Simulation summary

| Formula | Space group | System | Theory | Remark | Result |
|---|---|---|---|---|---|
| Y3Te2S2 (001) | C2/m | 14.4 Å thick layer | HSEsol | - | computed band gap E_g 0.0 eV |
| Nb2Hf2S5Te3 | Pm | Bi at the Te position (Bi_{Te}) (site 3 of 3), 1/6 substitution | r2SCAN+rVV10 | doubtful: the average over energy may be far from the value at the Fermi level itself, and can even change the other way | N(E) within ~0.4 eV of E_F 0.466 states/eV per atom |
| WNbS2Te2 | - | neutral W vacancy (V_{W}) in a sheet, supercell size: 36 atoms | HISS | - | N(E) within ~0.4 eV of E_F 0.246 states/eV per atom |
| Mo2W3S10 | Cm | two-dimensional structure, 1 monolayer | HSE06+D3(BJ) | - | electron affinity χ 4.0 eV |
| FeNaP | P4/nmm | - | PET-OMat-S (machine-learned potential) | - | incompressibility 53 GPa |
| AlAg3 (100) | C2/m | 4.0 Å thick layer | r2SCAN+SOC | doubtful | work function 4.3 eV |
| Ni2La3N3P2 | I4/mmm | - | WC | doubtful: it includes the strain energy of another functional's geometry | formation energy per atom -1.4 eV/atom |
| Ni5Pd | P-3m1 | Pt at the Ni position (Pt_{Ni}) (site 3 of 3), with 5% platinum | DFT-PBEsol | - | N(E) within ~0.4 eV of E_F 1.491 states/eV per atom; spin polarization near the Fermi level -63.53 %; net μ_spin per cell 14.08 μB; largest on-site spin moment 0.755 μB |
| MgSn4ZnO6 | Cm | - | rVV10 | - | harmonic mean of the directional hole effective masses 0.836 m₀; Hill shear modulus 14.25 GPa; Hill Young's modulus E_H 37.09 GPa; ν (Hill average) 0.301 |
| NbFeIrAl | F-43m | (110) surface, 4.3 Å film | optPBE-vdW | doubtful: it includes the strain energy of another functional's geometry | surface formation energy 2.2 J m⁻² |
| NbTlOBr4 | C2 | two-dimensional structure, 1 monolayer | rVV10 | - | harmonic mean of the directional hole effective masses 0.619 m₀ |
| SnGeSi10 | Pmm2 | P at the Si position (P_{Si}) (site 8 of 10), 1/20 substitution | DFT (r2SCAN) | - | computed widest DOS gap near the Fermi level E_F 0.333 eV; computed energy gap between occupied and unoccupied states 0.000 eV |
| Cu4NiRh (110) | P4/mmm | 7.3 Å thick layer | mBEEF | doubtful: it includes the strain energy of another functional's geometry | surface formation energy 1.7 J m⁻² |
| Hf2S3Se | - | P at the Se position (P_{Se}) in a sheet, 1/6 substitution | DFT-PBEsol | doubtful | energy of substitution 2.1 eV |
| InLa2CaO | P2/m | Al at the In position (Al_{In}), 1/6 substitution | DFT-PBEsol | - | cell parameter a 4.829 Å; lattice parameter b 5.010 Å; c-axis length 5.010 Å; average distance from the impurity site to the 12 nearest atoms 3.482 Å; volume change per atom -0.474 % |
| CrRb3O8 | I-42m | Mn at the Cr position (Mn_{Cr}), 1/4 substitution | hybrid DFT (HSE06) | - | energy of substitution 2.4 eV |
| Cu5Ge | Cmmm | (100) surface, 3.6 Å film | DFT (r2SCAN) | - | surface formation energy 1.5 J m⁻² |
| SrCu2As2 | P4/nmm | (100) surface, 10.6 Å film | DFT (r2SCAN) | - | mean nearest-neighbour (NN) spacing 2.582 Å; film thickness measured between the outermost atomic centers 8.832 Å; minimum interatomic distance 2.391 Å |
| rhombohedral Sb | R-3m | Mg substituting for Sb, 1 in 32 | r2SCAN+SOC | doubtful: it includes the strain energy of another functional's geometry | energy of substitution -0.1 eV |
| IrN2 (001) | P21/c | 9.3 Å thick layer | DFT (LDA) | - | work function 5.2 eV |
| InAgTe2 (010) | Pna21 | 4.5 Å thick layer | DFT (LDA) | - | electron affinity χ 3.8 eV |
| Co3Cu4 | I4mm | (100) surface, 5.0 Å film | DFT (r2SCAN) | doubtful: the cells may differ in a second way, such as a distortion that only some of them made, so their differences needn't come from the stated change | surface formation energy 2.0 J m⁻² |
| beta-BiI | C2/m | S at the I position (S_{I}) (site 2 of 2), 1/12 substitution | r2SCAN+D3(BJ) | - | cell parameter a 14.63 Å; lattice parameter b 4.347 Å; c-axis length 10.66 Å; average distance from the impurity site to the 2 nearest atoms 2.601 Å; volume change per atom -2.696 % |
| HfWN | P3m1 | - | PET-OMat-S (machine-learned potential) | - | lowest zone-center optical phonon frequency (negative if imaginary) 89.31 cm-1 |
| HfSnS4 | Pmc21 | - | PET-OMAD-S+D3(BJ) (machine-learned potential) | - | volume 21 Å3/atom |
| BiTeCl | P63mc | two-dimensional structure, 3-layer slab | DFT (LDA) | - | harmonic mean of the directional hole effective masses 1.328 m₀ |
| AlLaLi2O4 | I-42m | Zn at the Li position (Zn_{Li}), 1/8 substitution | r2SCAN+D3(BJ)-ATM | - | computed energy gap between occupied and unoccupied states 0.000 eV |
| In2Ba3O4S2 (101) | I4/mmm | 8.4 Å thick layer | hybrid DFT (HSE06) | - | valence band maximum below the vacuum level 5.2 eV |
| Sn3Ge4Si5 | P1 | neutral Si vacancy (V_{Si}) (next to 2 Ge, 1 Si and 1 Sn), 24-atom supercell, referenced to the pure elements | rev-vdW-DF2 | doubtful: it includes the strain energy of another functional's geometry | E_form 1.1 eV |
| CsCl-type CdDy | - | - | hybrid DFT (HSE06) | - | magnetic moment 2.5 μB per atom |
| Au5La4Ca (110) | P4/mmm | 10.4 Å thick layer | DFT-PBEsol | - | surface formation energy 0.8 J m⁻² |
| CrPt5 | Cmmm | (010) surface, 5.8 Å film | HISS | - | N(E) within ~0.2 eV of E_F 0.380 states/eV per atom; spin polarization near the Fermi level 14.12 %; largest on-site spin moment 3.478 μB |